First-principles data

| compound | case | method | remark | BDE(0 K) [eV] |
|---|---|---|---|---|
| the gas-phase dissociation HfS → Hf + S | - | B2GP-PLYP-D3(BJ)//ωB97X-D3(BJ) | not checked against measurements; includes a large, rough spin-orbit shift; an atom's spin-orbit lowering may be too small | 6.10 |
| gas-phase dissociation Me2NNH2 → CH3NNH2 + CH3 | parent molecule: 1,1-dimethylhydrazine | B2GP-PLYP-D3(BJ)//ωB97X-D3(BJ) | not checked against measurements | 2.60 |
| reaction Mo(OAc)₃(g) → Mo(OAc)₂(g) + OAc(g) | - | r²SCAN-D4//ωB97X-D3(BJ) | not checked against measurements | 3.97 |
| the gas-phase dissociation BF3(py) → BF2(py) + F | py: pyridine | PBE0-D3(BJ)//ωB97X-D3(BJ) | not checked against measurements | 5.55 |
| the gas-phase dissociation SiHBr → SiBr + H | - | PBE0-D3(BJ)//ωB97X-D3(BJ) | not checked against measurements | 2.92 |
| gas-phase dissociation Mg(NH2)(OiPr) → Mg(OiPr) + NH2 | - | CCSD(T)//ωB97X-D3(BJ) | not checked against measurements | 3.57 |
| the gas-phase dissociation AsHEt → AsH + C2H5 | - | PBE0-D3(BJ)//ωB97X-D3(BJ) | not checked against measurements | 2.37 |
| gas-phase dissociation TaCl(OEt) → Ta(OEt) + Cl | - | PBE0-D3(BJ)//ωB97X-D3(BJ) | not checked against measurements; a ground state's spin is unsure | 5.42 |
| reaction TiCl₂(NH₂)₂(g) → TiCl₂(NH₂)(g) + NH₂(g) | - | r²SCAN-D4//ωB97X-D3(BJ) | not checked against measurements | 3.51 |
| the gas-phase dissociation SiCl3(OtBu) → SiCl2(OtBu) + Cl | - | B2GP-PLYP-D3(BJ)//ωB97X-D3(BJ) | not checked against measurements | 4.73 |
| TaClBr₃ → TaBr₃ + Cl (gas phase) | - | r²SCAN-D4//ωB97X-D3(BJ) | not checked against measurements; a ground state's spin is unsure | 4.56 |
| the gas-phase dissociation RhBr2 → RhBr + Br | - | CCSD(T)//ωB97X-D3(BJ) | not checked against measurements | 2.57 |
| the gas-phase dissociation InMe2(StBu) → InMe(StBu) + CH3 | - | B2GP-PLYP-D3(BJ)//ωB97X-D3(BJ) | not checked against measurements | 2.57 |
| gas-phase dissociation YMe2(OH) → YMe(OH) + CH3 | - | r²SCAN-D4//ωB97X-D3(BJ) | not checked against measurements | 2.51 |
| gas-phase dissociation HfF2(NMe2) → HfF(NMe2) + F | - | CCSD(T)//ωB97X-D3(BJ) | not checked against measurements | 6.63 |
| reaction RhS(g) → Rh(g) + S(g) | - | PBE0-D3(BJ)//ωB97X-D3(BJ) | not checked against measurements; a ground state's spin is unsure; an atom's spin-orbit lowering may be too small | 3.55 |